First-principles data

According to r²SCAN, for the best-conducting or the mean polarisation, Cu2SCl in I-42d has an Epl of the lowest plasmon mode (best-conducting or average polarization) of 1.91 eV. According to GGA-PBEsol, the (110) surface of Cs3Bi2V2O8(AsO4) in C2/c has a γ_surf of 0.3 J/m2. According to r²SCAN, SrB6 in Pm-3m has a shear modulus of 120 GPa and a Young's modulus of 285 GPa. At the r²SCAN+rVV10 level, NbO2I in Ama2 shows a calculated band gap Eg of 1.0 eV. At the Meep, on r²SCAN+rVV10 with the gap of HSE06 level, Fe2RuTe3Se3 in Pmn2_1 shows an optical transmission through the wire-grid polarizer (WGP) at 365 nm of 58 %. At the r²SCAN level, FePd6 in C2/m shows a shear modulus of 61 GPa and a Young's modulus of 165 GPa. At the r²SCAN+U level, Ni7O10 in P2/m (temperature: 300) (remark: without scattering by spins) shows a largest principal value of the r2SCAN+U BTE lattice thermal conductivity tensor at 300 K of 32.24 W m⁻¹ K⁻¹, an orientation-averaged κph at 300 K with all elements monoisotopic (Boltzmann transport, r2SCAN with a Hubbard U correction) of 18.29 W m⁻¹ K⁻¹, a r2SCAN+U phonon thermal conductivity in the a direction at 300 K from Boltzmann transport theory of 10.33 W m⁻¹ K⁻¹, a b-axis κL at 300 K from the phonon BTE with r2SCAN+U of 32.24 W m⁻¹ K⁻¹ and a phonon thermal conductivity in the c direction at 300 K from the BTE with r2SCAN+U force constants of 9.35 W m⁻¹ K⁻¹. At the r²SCAN level, FeTaN2 in P63/mmc shows a shear modulus of 158 GPa and a Young's modulus of 401 GPa. According to r²SCAN, Y2ScH3O3 in Imm2 has an average volume per atom of 11 Å³/atom. At the r²SCAN level, Al2SnO5 in Cmcm shows a B0 of 187 GPa. According to r²SCAN+U, V2W2O11 in Cmm2 has a density ρ of 5.44 g/cm^3 and an E_compound − E_competing phases of 35 meV/atom. At the GGA-PBEsol level, Hf4CN3 in Pmmm shows a calculated band gap Eg of 0.0 eV.